DFT results

formula  space group  theory  remark  total energy with respect to the I4/mmm-ordered phase [meV/atom]
orthorhombic CdSn2S3  No. 63  DFT-HSE06  doubtful: it includes the strain energy of another functional's geometry  7.283